Relaxed structures from a DFT study of the reaction H(g) + SiH3* → SiH2* + H2(g) (abstraction by a radical) at a surface Si atom on otherwise H-covered 3C-SiC(001)-2×1

They can include metastable forms and reference structures, such as a clean host or a free molecule. Learned potentials proposed many of the starting structures, and made any amorphous part.

A slab (C48H34Si65), relaxed in r2SCAN+rVV10 with the first 48 atoms held:
147
Lattice="12.311 0 0 0 12.311 0 0 0 25" pbc="T T F"
H 1.539 1.739 6
H 4.617 1.739 6
H 7.694 1.739 6
H 10.772 1.739 6
H 1.539 4.416 6
H 4.617 4.416 6
H 7.694 4.416 6
H 10.772 4.416 6
H 1.539 7.895 6
H 4.617 7.895 6
H 7.694 7.895 6
H 10.772 7.895 6
H 1.539 10.572 6
H 4.617 10.572 6
H 7.694 10.572 6
H 10.772 10.572 6
Si 1.539 1.21 7.393
Si 4.617 1.21 7.393
Si 7.694 1.21 7.393
Si 10.772 1.21 7.393
Si 1.539 4.946 7.393
Si 4.617 4.946 7.393
Si 7.694 4.946 7.393
Si 10.772 4.946 7.393
Si 1.539 7.365 7.393
Si 4.617 7.365 7.393
Si 7.694 7.365 7.393
Si 10.772 7.365 7.393
Si 1.539 11.101 7.393
Si 4.617 11.101 7.393
Si 7.694 11.101 7.393
Si 10.772 11.101 7.393
C 0 1.539 8.399
C 3.078 1.539 8.399
C 6.156 1.539 8.399
C 9.233 1.539 8.399
C 0 4.617 8.399
C 3.078 4.617 8.399
C 6.156 4.617 8.399
C 9.233 4.617 8.399
C 0 7.694 8.399
C 3.078 7.694 8.399
C 6.156 7.694 8.399
C 9.233 7.694 8.399
C 0 10.772 8.399
C 3.078 10.772 8.399
C 6.156 10.772 8.399
C 9.233 10.772 8.399
Si 3.09 0 9.526
Si 6.144 0 9.526
Si 9.247 0 9.525
Si 12.3 0 9.526
Si 3.09 3.078 9.457
Si 6.144 3.078 9.457
Si 9.244 3.078 9.457
Si 12.299 3.077 9.455
Si 3.09 6.155 9.527
Si 6.143 6.156 9.528
Si 9.243 6.156 9.528
Si 12.298 6.155 9.526
Si 3.09 9.233 9.457
Si 6.144 9.233 9.457
Si 9.244 9.233 9.457
Si 12.299 9.234 9.455
C 1.539 3.077 10.533
C 7.693 3.08 10.536
C 1.539 9.234 10.533
C 7.693 9.231 10.535
C 1.54 0 10.575
C 4.617 0 10.626
C 7.696 0 10.572
C 10.773 0 10.627
C 4.618 3.079 10.588
C 10.773 3.077 10.585
C 1.538 6.156 10.574
C 4.617 6.156 10.631
C 7.691 6.156 10.58
C 10.771 6.155 10.627
C 4.618 9.232 10.588
C 10.772 9.234 10.585
Si 1.54 1.552 11.623
Si 7.697 1.551 11.62
Si 1.536 4.603 11.62
Si 7.69 4.606 11.631
Si 1.537 7.708 11.62
Si 7.69 7.706 11.631
Si 1.54 10.759 11.623
Si 7.696 10.76 11.62
Si 4.618 1.551 11.716
Si 10.773 1.551 11.716
Si 4.617 4.604 11.722
Si 10.771 4.602 11.715
Si 4.617 7.707 11.722
Si 10.772 7.709 11.715
Si 4.618 10.76 11.716
Si 10.773 10.76 11.717
C 0.021 1.545 12.759
C 3.059 1.545 12.759
C 6.178 1.541 12.753
C 9.215 1.544 12.758
C 0.018 4.609 12.757
C 3.054 4.609 12.756
C 6.171 4.609 12.776
C 9.214 4.607 12.756
C 0.018 7.702 12.757
C 3.055 7.702 12.756
C 6.171 7.702 12.775
C 9.215 7.704 12.756
C 0.021 10.766 12.759
C 3.059 10.765 12.759
C 6.179 10.77 12.753
C 9.215 10.766 12.758
Si 0.349 0 13.789
Si 2.73 0 13.789
Si 6.506 0 13.785
Si 8.887 0 13.788
Si 0.348 3.077 13.805
Si 2.73 3.078 13.805
Si 6.506 3.066 13.803
Si 8.887 3.076 13.804
Si 0.342 6.156 13.784
Si 2.72 6.155 13.774
Si 6.501 6.156 13.83
Si 8.887 6.156 13.777
Si 0.348 9.233 13.804
Si 2.729 9.233 13.805
Si 6.506 9.245 13.803
Si 8.887 9.235 13.804
H 3.44 0 15.094
H 5.792 0 15.088
H 11.95 0 15.094
H 5.792 3.034 15.103
H 3.45 3.082 15.103
H 9.605 3.077 15.104
H 11.944 3.078 15.106
H 3.415 6.155 15.085
H 9.589 6.156 15.087
H 11.95 6.156 15.092
H 3.45 9.228 15.103
H 9.605 9.234 15.104
H 11.943 9.233 15.105
H 5.792 9.276 15.102
H 9.596 12.31 15.093
Si 5.805 6.157 16.094
H 5.027 4.949 16.459
H 5.02 7.36 16.459
H 7.053 6.16 16.907

A slab (C48H33Si65, net moment 1 μB), relaxed in r2SCAN+rVV10 with the first 48 atoms held:
146
Lattice="12.311 0 0 0 12.311 0 0 0 25" pbc="T T F"
H 1.539 1.739 6
H 4.617 1.739 6
H 7.694 1.739 6
H 10.772 1.739 6
H 1.539 4.416 6
H 4.617 4.416 6
H 7.694 4.416 6
H 10.772 4.416 6
H 1.539 7.895 6
H 4.617 7.895 6
H 7.694 7.895 6
H 10.772 7.895 6
H 1.539 10.572 6
H 4.617 10.572 6
H 7.694 10.572 6
H 10.772 10.572 6
Si 1.539 1.21 7.393
Si 4.617 1.21 7.393
Si 7.694 1.21 7.393
Si 10.772 1.21 7.393
Si 1.539 4.946 7.393
Si 4.617 4.946 7.393
Si 7.694 4.946 7.393
Si 10.772 4.946 7.393
Si 1.539 7.365 7.393
Si 4.617 7.365 7.393
Si 7.694 7.365 7.393
Si 10.772 7.365 7.393
Si 1.539 11.101 7.393
Si 4.617 11.101 7.393
Si 7.694 11.101 7.393
Si 10.772 11.101 7.393
C 0 1.539 8.399
C 3.078 1.539 8.399
C 6.156 1.539 8.399
C 9.233 1.539 8.399
C 0 4.617 8.399
C 3.078 4.617 8.399
C 6.156 4.617 8.399
C 9.233 4.617 8.399
C 0 7.694 8.399
C 3.078 7.694 8.399
C 6.156 7.694 8.399
C 9.233 7.694 8.399
C 0 10.772 8.399
C 3.078 10.772 8.399
C 6.156 10.772 8.399
C 9.233 10.772 8.399
Si 3.09 0 9.526
Si 6.144 0 9.526
Si 9.247 0 9.525
Si 12.3 0 9.526
Si 3.09 3.078 9.457
Si 6.144 3.078 9.457
Si 9.244 3.078 9.456
Si 12.299 3.077 9.455
Si 3.09 6.156 9.528
Si 6.143 6.156 9.528
Si 9.244 6.156 9.528
Si 12.298 6.155 9.526
Si 3.09 9.233 9.457
Si 6.144 9.233 9.457
Si 9.244 9.233 9.456
Si 12.299 9.234 9.455
C 1.539 3.077 10.533
C 7.694 3.079 10.535
C 1.539 9.234 10.533
C 7.694 9.232 10.535
C 1.54 0 10.575
C 4.616 0 10.626
C 7.696 0 10.572
C 10.773 0 10.627
C 4.617 3.079 10.588
C 10.772 3.076 10.584
C 1.538 6.156 10.575
C 4.617 6.155 10.632
C 7.692 6.155 10.58
C 10.771 6.156 10.627
C 4.617 9.232 10.588
C 10.772 9.234 10.584
Si 1.54 1.552 11.623
Si 7.697 1.551 11.62
Si 1.537 4.603 11.622
Si 7.692 4.605 11.629
Si 1.537 7.708 11.621
Si 7.692 7.706 11.629
Si 1.54 10.759 11.623
Si 7.697 10.76 11.62
Si 4.617 1.551 11.716
Si 10.773 1.551 11.716
Si 4.616 4.604 11.722
Si 10.771 4.602 11.714
Si 4.616 7.707 11.722
Si 10.771 7.709 11.714
Si 4.617 10.76 11.716
Si 10.773 10.76 11.716
C 0.021 1.545 12.759
C 3.059 1.546 12.76
C 6.178 1.541 12.753
C 9.215 1.544 12.757
C 0.017 4.608 12.756
C 3.055 4.61 12.759
C 6.172 4.606 12.773
C 9.215 4.606 12.756
C 0.017 7.703 12.756
C 3.055 7.702 12.759
C 6.172 7.705 12.773
C 9.215 7.705 12.756
C 0.021 10.766 12.759
C 3.059 10.765 12.76
C 6.178 10.77 12.753
C 9.215 10.767 12.757
Si 0.349 0 13.789
Si 2.73 0 13.789
Si 6.505 0 13.785
Si 8.887 0 13.787
Si 0.347 3.077 13.805
Si 2.729 3.078 13.806
Si 6.506 3.065 13.804
Si 8.887 3.076 13.804
Si 0.337 6.156 13.783
Si 2.714 6.156 13.777
Si 6.499 6.155 13.82
Si 8.886 6.156 13.776
Si 0.347 9.234 13.805
Si 2.729 9.233 13.806
Si 6.506 9.246 13.804
Si 8.887 9.235 13.804
H 3.438 0 15.095
H 5.793 0 15.088
H 9.596 0 15.093
H 11.95 0 15.094
H 5.789 3.036 15.101
H 3.448 3.083 15.106
H 9.604 3.076 15.105
H 11.942 3.078 15.105
H 3.403 6.156 15.097
H 9.585 6.156 15.086
H 11.946 6.156 15.091
H 3.448 9.228 15.106
H 9.604 9.235 15.105
H 11.942 9.233 15.105
H 5.789 9.275 15.101
Si 5.762 6.152 16.039
H 5.05 4.937 16.508
H 5.065 7.373 16.515
